{"compound": "InGa3N2As2", "space_group": "Pm", "system": "+0.5% uniaxial strain along [010]", "method": "DFT-PBE", "longest distance from In to its first shell of neighbours [Å]": 2.665, "mean transverse strain [%]": -0.141}
{"compound": "IrCoNi2Si8", "space_group": "P4mm", "method": "DFT-PBE", "formation energy [eV/atom]": -0.4}
{"compound": "RuScP", "space_group": "#189", "system": "+1% biaxial strain in the (0001) plane", "method": "DFT (LDA)", "density of states within about 0.2 eV of the Fermi level [states/eV per atom]": 0.342}
{"compound": "ordered Hf0.5Zr0.5O2", "space_group": "#65", "method": "DFT (r2SCAN)", "remark": "doubtful: it includes the strain energy of another functional's geometry", "energy relative to the C2/m structure [meV/atom]": -19.67}
{"compound": "BiNaSe2", "space_group": "#166", "system": "on the lattice of AgBiSe2", "method": "vdW-DF-cx", "theoretical smallest direct gap [eV]": 0.938}
{"compound": "L12 TaIr3", "space_group": "Pm-3m", "system": "+2.25% biaxial strain in the (001) plane, other dimensions held", "method": "SCAN", "density of states within about 0.2 eV of the Fermi level [states/eV per atom]": 0.319, "mean Fermi velocity [10⁵ m/s]": 6.527, "energy relative to the unstrained cell [meV/atom]": 37.13, "mean in-plane stress, positive in tension [GPa]": 17.58}
{"compound": "ordered IrGe0.25Si0.75", "space_group": "#146", "method": "DFT-PBE", "remark": "doubtful", "density of states within about 0.2 eV of the Fermi level [states/eV per atom]": 0.106}
{"compound": "wurtzite cadmium(II) telluride", "system": "at 0.5 GPa", "method": "WC", "lowest optical phonon at the zone centre (negative if imaginary) [cm⁻¹]": 22.58}